First-principles data

[HSE06] α-Al₂O₃, N-for-O substitution adjacent to an O-site vacancy, total spin moment of 0 μB in the +1 charge state and 1 μB in the 0 charge state (remark: from an extrapolated curve; such barriers missed their lab check, and real ones can be far lower): height of the crossing point above the initial-state minimum in the configuration coordinate diagram, electron capture at q = +1 = 1.15 eV
[LAK on r2SCAN geometries] a-In-Zn-O (cation ratio In:Zn = 1:5), O atom (bonded to 2 In and 2 Zn; 3.23 Å from the defect) at interstitial H (charge -1; as a hydroxyl; nearest metals Zn at 2.0 Å, Zn at 2.3 Å, Zn at 2.5 Å, Zn at 2.5 Å and Zn at 2.8 Å) (remark: such values missed their lab check; a learned potential made the glass; it may ionize in a larger cell; metals trap two of the electrons, and in HSE06 such forms are almost never as stable as charge +1): ¹⁷O quadrupole coupling C_Q (eQV_zz/h) = 2.13 MHz
[LAK on r2SCAN geometries] a-In-Ga-O (cation ratio In:Ga = 1:2), Ga atom (bonded to 4 O at 1.82 to 1.89 Å), quenched structure 6, no defects (remark: such values missed their lab check; a learned potential made the glass): ⁷¹Ga QCC (C_Q) = 23.7 MHz
[PBEsol] Si(110) surface with all other sites capped by H, band of the Si-H stretch of SiH bonded to three Si (2 modes per cell) beside the reacting site before the step AsH3(g) → AsH2* + H* (at two bonded surface atoms (bare Ge and bare Ge)), 1.3 nm² per periodic cell: average length of the bonds undergoing the stretching vibration = 1.510 angstrom
[r2SCAN+rVV10] bilayer of MoSiGeN4 (N-Ge-N-Mo-N-Si-N from the bottom) on MoSi2N4 in AbBcBbA CaAbAaC stacking, atomic planes listed from the bottom, A/B/C for anions, layers strained to share one in-plane unit cell (remark: not checked against measurements): total energy relative to AbBcBbA BcCaCcB stacking = 4.10 meV per unit cell, distance from the top atomic plane of the lower layer to the bottom atomic plane of the upper layer = 2.939 angstrom, electrostatic potential step Δφ across the slab (vacuum above minus below) = 485.9 mV, interlayer shear mode (SM) frequency for rigid layers = 17.5 1/cm, layer-breathing mode (LBM) frequency for rigid layers = 32.8 1/cm, sheet density of electrons donated by the lower layer to the upper layer = 1.83 ×10¹² cm⁻²
[r2SCAN+rVV10] isolated Ag adatom on Co(0001) under 1.5% biaxial tensile strain (remark: not checked against measurements): Ed (hopping, easiest direction) = 0.045 eV
[HSE06] 4H-SiC, Be-for-C substitution, 4H polytype, charge +3, spin 1/2, on the quasi-cubic site of C, about C1 symmetry, nucleus: Si with 4 C at 1.87 to 1.89 Å, 3.07 Å from the atom with the most spin (remark: the isotropic part lacks core polarization): ²⁹Si principal hyperfine coupling constant (smallest in magnitude) = -33.1 MHz, ²⁹Si A-tensor principal component of second-largest magnitude = -33.3 MHz, largest-magnitude principal component of A(²⁹Si) = -35.9 MHz
[rev-vdW-DF2] CH₃CHOH adsorbed on (110)-oriented molybdenum after prior adsorption of 2.3 C₅H₅ groups per nm², slab cell with a surface area of 1.75 nm²: d(O–H) in the adsorbate = 0.98 angstrom
[r²SCAN] Ru segregant at the Ta-terminated Ir(111)/WC-type TaN(0001) coincidence interface, one impurity atom per 1.02 nm², near-coincidence match of 16:13 surface cells, in-plane rotation 13.9°, misfit accommodated by straining TaN 2.7% and 2.7% (remark: this method missed its lab check; an idealized interface, with no sites tried inside the TaN; the host has moments that may be an artifact; the conductor would break within itself first): solute-induced change in the work of separation per solute atom in the Rice-Wang model, solute on the TaN side after fracture (negative = embrittling) = -0.37 eV, W_sep(segregated) − W_sep(clean) per unit area, solute on the TaN fracture surface = -0.06 J/m^2
[PW6B95-D3(BJ)//ωB97X-D3(BJ)] RhCl(CO)₂ + GeH₂ → Rh(GeH₂Cl)(CO)₂ (insertion, gas phase) (remark: the same calculation in ωB97M-V missed its lab check on transition metals' reaction enthalpies; the bond is only partly broken in the product): reaction enthalpy ΔHr (298 K) = -246.7 kJ mol⁻¹
[r2SCAN+rVV10] (Mg, Hf) co-doped layered hexagonal AlN with 16.7% Mg and 16.7% Hf on the cation sites, layers held flat, epitaxially strained to the (0001) plane of the wurtzite phase at +2% biaxial strain, single Al₃₂Mg₈Hf₈N₄₈ SQS (remark: not checked against measurements): energy referenced to the wurtzite film = 134.2 meV per formula unit
[r²SCAN] Ge [#227], ordered substitutional alloy with Ga occupying 1/16 of the Ge sites, Ge₁₅Ga (R3m), uncharged cell (remark: good to about 1 Å³): (V_alloy − V_host) per Ga atom = 0.8 Å^3
[r2SCAN on HSE06 geometries] AlN, Ga-for-Al substitution adjacent to interstitial N, charge +1, spin 1, about Cs symmetry, nucleus: Al with 4 N at 1.86 to 1.90 Å, 5.28 Å from the atom with the most spin, mean of 2 alike (remark: the isotropic part lacks core polarization): a_iso(²⁷Al) = 5.38 MHz, ²⁷Al anisotropic hyperfine constant b (A∥ = a + 2b) = 0.52 MHz
[HSE06 ΔSCF] Al₂O₃-on-Al₀.₂₅Ga₀.₇₅N heterostructure with (0001) substrate orientation, Ga atom (bonded to 3 N at 1.99 to 2.12 Å and 1 Al at 2.76 Å; 1.8 Å from the defect's centre; 3.3 Å into the Al0.25Ga0.75N from the interface at the Ga face (0001) of Al0.25Ga0.75N) at an N vacancy (charge -1; 4.0 Å into the Al0.25Ga0.75N from the interface at the Ga face (0001) of Al0.25Ga0.75N) in a stack (remark: atoms' shifts narrowly missed their lab check; one small model of the interface; the glass has partly ordered): Ga 2p CLS vs. the mean BE in the defect-free Al₀.₂₅Ga₀.₇₅N interior = -1.02 eV
[r2SCAN on HSE06 geometries] cubic Y₂O₃ [#206], Cu-for-Y substitution, charge +1, spin 1/2, on the Y site with 6 O at a mean 2.28 Å, about C1 symmetry, nucleus: O with 1 Cu at 1.90 Å and 3 Y at 2.29 to 2.41 Å, 3.09 Å from the atom with the most spin: ¹⁷O nuclear quadrupole coupling e²Qq/h = -6.99 MHz, net spin within the atom's Voronoi cell = 0.021 electrons
[transition-state theory with Eckart tunneling on PW6B95-D3(BJ)//ωB97X-D3(BJ)] homogeneous gas reaction in which ReCl₅ and Al(CH₃)₃ swap ligands to yield Re(CH₃)Cl₄ and Al(CH₃)₂Cl (remark: not checked against measurements; in ωB97M-V at 300 °C it's limited by collisions, so only an upper bound; a far lower saddle may exist; overstated, as the saddle lies below the reactants; a second search found a slower path, over a saddle; strong spin-orbit coupling is left out): log₁₀ of the rate coefficient in cm³ molecule⁻¹ s⁻¹ at 100 °C in the high-pressure limit = -9.5, log₁₀ of the rate coefficient in cm³ molecule⁻¹ s⁻¹ at 200 °C in the high-pressure limit = -9.5, log₁₀ of the rate coefficient in cm³ molecule⁻¹ s⁻¹ at 300 °C in the high-pressure limit = -9.6, log₁₀ of the rate coefficient in cm³ molecule⁻¹ s⁻¹ at 400 °C in the high-pressure limit = -9.9
[PBEsol] scandium and tungsten co-doped HfO₂, antipolar orthorhombic phase (Pbca), at 6.25% and 3.12% of cation sites, respectively, cell and ions relaxed to zero stress, single Hf₂₉Sc₂WO₆₄ SQS cell (remark: not checked against measurements): shortest cell edge in the pseudocubic setting = 4.982 angstrom, intermediate pseudocubic lattice parameter = 5.040 angstrom, largest of the three pseudocubic cell lengths = 5.210 angstrom
[RPBE-D3//r2SCAN+rVV10] SiMe4 adsorbed on hydroxylated β-Ga2O3(010), with 5.8 terminal OH and 5.8 bridging OH per nm², undissociated, 0.73 molecules/nm² (remark: not checked against measurements): Ead (negative values indicate attraction to the surface) = -0.50 eV
[HSE06 on r2SCAN geometries] interstitial Cd in p-OSG (SiCOH), CH3/Si = 2/3, net charge +1, Fermi energy at midgap, cell average over ground-state sites (remark: not checked against measurements; the glass is a bond-switching model): insertion energy relative to an isolated Cd atom = 1.07 eV
[HSE06] As vacancy near the interface of Al₂O₃ on cation-terminated In₀.₅Ga₀.₅As(001), IF 1, upper cation-terminated (001) In₀.₅Ga₀.₅As face against Al₂O₃, depth 2.0 Å in In₀.₅Ga₀.₅As, NN: 2 Ga, 2 In (remark: one site in one model): total spin magnetization in charge state -1 = 0.00 μ_B, shortest distance between neighbouring atoms across the vacancy, Ga-In, charge state -1 = 2.77 angstrom
[optB88-vdW//rev-vdW-DF2] SiH₄(ads) on the mixed Si–Ti termination of C54-TiSi₂(131) (unit cell edges a < b < c) (remark: the same calculation in rev-vdW-DF2 missed its lab check on binding energies; some starts fell apart, so it may be short-lived): harmonic-oscillator adsorption free energy at 10 Pa, 200 °C = 0.12 eV, harmonic-oscillator adsorption free energy at 10 Pa, 300 °C = 0.36 eV, harmonic-oscillator adsorption free energy at 10 Pa, 400 °C = 0.59 eV
[rev-vdW-DF2] bare Ta(110), ordered monolayer of the sulfonic acid C10H5F17O3S (R-SO3H → RSO3* + ½ H2, R = 1H,1H,2H,2H-perfluorodecyl), 2.61 molecules per nm², 1 per cell (remark: this kind of calculation missed its lab check; such changes were mostly too negative): Φ_coated − Φ_uncoated = -1.73 eV
[r2SCAN+rVV10 on rescaled rev-vdW-DF2 geometries] a layer of atomic O on the Al-terminated γ-TiAl(110) surface, indices of the four-atom cell, 10.2 O atoms/nm² (remark: the same calculation in rev-vdW-DF2 missed its lab check on pure metals; the slab may have a lower magnetic state): average binding energy per O with μ_O = E(H₂O, g) − E(H₂, g), negative if exothermic = -2.18 eV
[r2SCAN+rVV10] HfO₂ with the monoclinic P21/c structure, Nd acceptors on 6.25% of the cation sublattice, O-site vacancies (1.56%) providing charge compensation, in-plane cell vectors of the polar phase's (001) plane scaled by 0% biaxial strain, own orientation of lowest energy, one special quasi-random Hf₃₀Nd₂O₆₃ cell (remark: not checked against measurements): shortest cell edge in the pseudocubic setting = 5.041 angstrom, intermediate pseudocubic lattice parameter = 5.258 angstrom, largest of the three pseudocubic cell lengths = 5.262 angstrom